Computed values

1. Mg-Hf-Ir-Zn compound MgHfIrZn in F-43m, in the MgTiIrZn lattice: GGA-PBEsol DOS near EF (about ±0.2 eV) 0.528 states/eV per atom, Fermi velocity averaged over the Fermi surface 4.888 10⁵ m/s, direction-averaged Drude plasma frequency 4.863 eV, ⟨ρλ⟩ (orientational average) 10.66 10⁻¹⁶ Ω m²
2. strontium aluminum oxide SrAl2O4 in C2: r²SCAN (remark: without LO-TO splitting) ω_max(Γ) 924 cm^-1
3. ordered Mg0.6Zn0.4Te in I-4m2, +2.25% axial strain in the [001] direction: r²SCAN volume per atom 32 Å3/atom
4. cadmium aluminum tin oxide CdAl2SnO6 in P-3m1: rVV10 VRH shear modulus G 49.73 GPa, isotropic Young's modulus in the Voigt–Reuss–Hill (VRH) scheme 127.5 GPa, C11 250.4 GPa, C12 106.0 GPa, C13 80.28 GPa, C33 72.86 GPa
5. calcium niobium oxide Ca5NbO6 in C2/m: r²SCAN E_f -2.8 eV per atom
6. Ba2La2O2SeS2 in C2/m: r2SCAN+D3(BJ)-ATM (remark: doubtful) hole effective mass mh* harmonically averaged over directions 1.013 mₑ
7. GaAsS4 in I-4: GGA-PBEsol lowest q = 0 optical phonon frequency ν_opt (minus sign if imaginary) 80.08 cm^-1, orientationally averaged electronic relative permittivity εr,∞ 6.407, lattice thermal conductivity at room temperature, averaged over x, y and z 3.161 W m⁻¹ K⁻¹, 300 K lattice thermal conductivity (LTC) transverse to the c axis 2.592 W m⁻¹ K⁻¹, κL along the c axis at room temperature 4.299 W m⁻¹ K⁻¹, directionally averaged lattice thermal conductivity at room temperature without isotope scattering 3.178 W m⁻¹ K⁻¹
8. Ru-Pd compound RuPd5 in P-62m: GGA-PBEsol (remark: doubtful: two programs disagree under PBEsol) DOS near EF (about ±0.2 eV) 1.870 states/eV per atom
9. potassium beryllium arsenide KBeAs in P-6m2: GGA-PBEsol calculated min. direct gap 1.092 eV
10. W-Mo-Al compound W4MoAl in P4/mmm: rev-vdW-DF2 calculated bandgap energy 0.0 eV
11. Ca3SiO in Imma, -2% isotropic strain within the (001) plane: PET-MAD-S 1.6 (machine-learned potential) (remark: without LO-TO splitting) ω_max(Γ) 429 cm^-1
12. lanthanum lutetium oxide La2LuO3 in P-3m1: GGA-PBEsol (remark: without LO-TO splitting) ω_max(Γ) 422 cm^-1
13. In3GaP4 in P-4m2: GGA-PBEsol volume per atom 24 Å3/atom
14. titanium carbide Ti2C in P-3m1: HSEsol volume per atom 13 Å3/atom
15. Al2Ga2P2BiSb in Pmm2: HSE elastic-constant Debye temperature TD 321.0 K
16. lanthanum yttrium scandium antimonide La3YSc4Sb4 in I4mm, +1.8% shear deformation between [001] and [100]: r²SCAN mean distance to the closest neighbouring atom 3.119 Å, distance from scandium to the closest atom in its first coordination shell 3.043 Å, maximum distance from Sc to its first-shell neighbors 3.167 Å
17. tungsten ruthenium silicide WRu3Si4 in R3, +1.5% shear deformation between [11-20] and [1-100]: GAM DOS near EF (about ±0.2 eV) 0.534 states/eV per atom, E_strain 1.395 meV/atom, shear stress τ 2.307 GPa
18. lithium gold telluride LiAuTe in F-43m: mBEEF DOS near EF (about ±0.2 eV) 0.047 states/eV per atom
19. AlGaSb2O8 in P2: GGA-PBEsol bulk modulus K 202 GPa
20. AcSCl in F-43m, -1% isotropic strain within the (111) plane: BEEF-vdW calculated bandgap energy 3.8 eV
21. NaHgPS4 in I-4: r2SCAN+SOC E_f -0.6 eV per atom
22. sodium aluminum selenide NaAlSe2 in R3m: r2SCAN0 calculated min. direct gap 4.041 eV
23. Li-Be-Zr-Au compound LiBeZrAu in F-43m: SCAN+rVV10 E_f -0.5 eV per atom
24. cesium gold zinc selenide CsAuZnSe2 in Cmme, +1.12% shear deformation between [001] and [100]: r²SCAN calculated bandgap energy 2.2 eV